Simulation summary

r2SCAN with independent particles and HSE06's gap predicts that orthorhombic silver metaantimonate (space group Pmma, orthorhombic) (gap: HSE06, wavelength: 589, thickness: 500) has a spread of the absorption onset energy E$_{onset}$ between polarisations of 0.36 eV, an α at λ = 589 nm of 1.30 per μm, a theoretical maximum solar cell efficiency for a film 500 nm thick of 16.4 % and an ε$_{∞}$ (IPA) of 4.26.

r2SCAN predicts that Ni4VW3O16 (space group C2) has a rigidity modulus of 76 GPa and a tensile modulus of 200 GPa.

r2SCAN gives the (100) surface plane of tetragonal BaCa$_{4}$Cu$_{2}$N$_{4}$ (space group P4/ncc, tetragonal) a surface energy per unit area of 0.78 J/m2.

r2SCAN gives tetragonal Rb$_{4}$Nb$_{12}$O$_{19}$ (space group I4/mmm, tetragonal) a rigidity modulus of 72 GPa and a tensile modulus of 184 GPa.

PBE0 predicts that weberite-type Sm$_{3}$TaO$_{7}$ (space group Cmcm, orthorhombic) (remark: 4f moments left out) has a net magnetic moment μ of 0.00 μ_B/atom.

r2SCAN with the RPA's correction gives neutral V$_{Pd}$ in hexagonal TiPd$_{3}$ (space group P6$_{3}$/mmc, hexagonal) a formation energy of a neutral Pd vacancy including the random phase approximation correction of 2.34 eV.

r2SCAN+rVV10 predicts that Tb3AsSe3 (space group Pm-3m) has a formation energy from the elements of -2.01 eV/atom.

r2SCAN predicts that Pr2Co3Ge5 (space group Ibam) has a rigidity modulus of 60 GPa and a tensile modulus of 152 GPa.

r2SCAN+D4 predicts that orthorhombic BiSbSe$_{3}$ has a formation energy from the elements of -0.36 eV/atom.

r2SCAN gives monoclinic Ti$_{2}$Ni$_{7}$ (space group C2/m, monoclinic) a mass density of 8.23 g/cc, an energy above the convex hull of competing phases of 86 meV atom⁻¹, a crystal binding energy relative to isolated atoms of 4.99 eV/atom and a total density of states (TDOS) at E$_{F}$ of 0.81 per eV per atom.

r2SCAN gives trigonal RaMg$_{2}$Sb$_{2}$ (space group P$\bar{3}$m1, trigonal) (elements: metals) (remark: another defect is cheaper) a formation energy of the most stable exchange antisite pair of 3.26 eV.

r2SCAN gives cubic FeCuAl$_{2}$ (space group Fm$\bar{3}$m, cubic) a rigidity modulus of 84 GPa and a tensile modulus of 209 GPa.

r2SCAN predicts that trigonal Cs$_{2}$KCu$_{44}$Ag$_{6}$ (space group P$\bar{3}$, trigonal) has an average volume per atom of 16.8 Å3/atom.

r2SCAN predicts that triclinic Ti$_{35}$VBeGe$_{35}$ (space group P1, triclinic) has an average volume per atom of 15.8 Å3/atom.

r2SCAN predicts that NaMg2Hf2Ta11 (space group P4/mmm) has a B$_{0}$ of 82 GPa.

r2SCAN+U gives Mg2CrWO6 (space group P1) a formation energy from the elements of -2.54 eV/atom.

r2SCAN predicts that the (11-20) surface of Al2(CN2)3 (space group R-3c) has a surface energy per unit area of 0.65 J/m2.

r2SCAN+D3 gives tetragonal Hf$_{2}$Te (space group P4/nmm, tetragonal) a B$_{0}$ of 51 GPa.

r2SCAN gives triclinic Pt$_{9}$Al (space group P$\bar{1}$, triclinic) a mass density of 19.60 g/cc, an energy above the convex hull of competing phases of 29 meV atom⁻¹, a crystal binding energy relative to isolated atoms of 5.73 eV/atom and a total density of states (TDOS) at E$_{F}$ of 1.22 per eV per atom.

PBEsol predicts that Rh2InBi2 (space group P-3m1) has a net magnetic moment μ of 0.00 μ_B/atom.

r2SCAN predicts that Cu15Se8 (space group Pmn21) has an average volume per atom of 16.8 Å3/atom.

r2SCAN gives monoclinic AlTi$_{3}$SiN$_{6}$ (space group P2$_{1}$/m, monoclinic) an average volume per atom of 10.1 Å3/atom.

HSEsol predicts that monoclinic CaSn$_{3}$O$_{7}$ (space group Cc, monoclinic) has a net magnetic moment μ of 0.00 μ_B/atom.

HSE06 gives triclinic Bi$_{5}$HgO$_{5}$(NO$_{3}$)$_{4}$F$_{3}$ (space group P1, triclinic) a calculated direct gap E$_{g}$^dir of 3.54 eV and a calculated E$_{g}$ (with SOC) of 2.92 eV.

r2SCAN+rVV10 gives the (01$\bar{1}$2) surface plane of rhombohedral Hf$_{2}$Pt$_{2}$SnGe (space group R3m, rhombohedral) a surface energy per unit area of 2.01 J/m2.

r2SCAN+rVV10 gives tetragonal Cu$_{3}$SiTe$_{4}$ (space group I$\bar{4}$2m, tetragonal) an average volume per atom of 25.2 Å3/atom.

HSE06 gives In5Ga2Al5TeS17 (space group P1) a formation energy from the elements of -0.90 eV/atom.

r2SCAN gives tetragonal Y$_{9}$Hf$_{2}$N$_{13}$ (space group P4/mmm, tetragonal) a net magnetic moment μ of 0.00 μ_B/atom.

r2SCAN gives the (10$\bar{1}$0) surface plane of hexagonal HfSe (space group P$\bar{6}$m2, hexagonal) a surface energy per unit area of 1.57 J/m2.

HSE06 gives orthorhombic InSn$_{2}$I$_{5}$ (space group Cmcm, orthorhombic) a calculated direct gap E$_{g}$^dir of 1.51 eV.

r2SCAN predicts that monoclinic La$_{23}$TcO$_{25}$(O$_{2}$)$_{11}$F (space group Pm, monoclinic) has a formation energy from the elements of -3.07 eV/atom.

the study of doping limits (r2SCAN, against HSE06's band edges) gives cubic HfOSe (space group P2$_{1}$3, cubic) a p-type Fermi level limit above E$_{v}$ of 0.35 eV and an n-type doping limit below the conduction band minimum of 0.02 eV.